| Crystal | Case | Method | Remark | net charge on the attacked Ga by Bader partitioning [e] | net atomic charge of the leaving O from Bader analysis [e] | Bader charge of the oxygen from the molecule [e] | Partial charge (Bader) on the transferred H [e] |
|---|---|---|---|---|---|---|---|
| amorphous InGaZnO₄ network | reaction Ga-O + H2O → Ga-OH + H-O of one molecule with one Ga-O bond, at one 1.91 Å bond picked for a low transition state, with the attacked Ga bonded to 5 O, and the leaving O to 2 Ga and 1 In at angles of 104° and 105° to the bond, in the product | r²SCAN+rVV10 | a learned potential made the glass; other bonds change too | 1.95 | -1.32 | -1.29 | 0.66 |